NaNCO (space group R3m), at 2.5 GPa; PBEsol; effective mass of electrons: 0.63 mₑ
MoPtGe (space group P2_1/m); PET-OMat-S (machine-learned potential) (remark: without LO-TO splitting); highest optical phonon frequency at Γ: 249 cm-1
Ti4GaO2S (space group P-6m2); PBEsol; electronic density of states near the Fermi level (within about 0.2 eV): 0.751 states/eV per atom; G_VRH: 86.60 GPa; polycrystalline Young's modulus (Hill): 223.5 GPa; second-order elastic constant C11: 259.8 GPa; second-order elastic constant C12: 107.1 GPa; second-order elastic constant C13: 147.9 GPa
ZrAgAl (space group P-6m2); AM05; enthalpy of formation: -0.32 eV/atom
SrMo2Si2C (space group P4/mmm); HSE06 (remark: without LO-TO splitting); highest optical phonon frequency at Γ: 550 cm-1
barium sulfate (BaSO4) (space group I4_1/amd); AM05; calculated min. direct gap: 5.520 eV
Ca5Mg (space group P4/mmm); PET-OMat-S (machine-learned potential); bulk modulus B: 18 GPa
HgSn4S5 (space group R-3m), on the lattice of PbSn4S5; PBEsol; lowest zone-center optical phonon frequency (negative if imaginary): -38.09 cm-1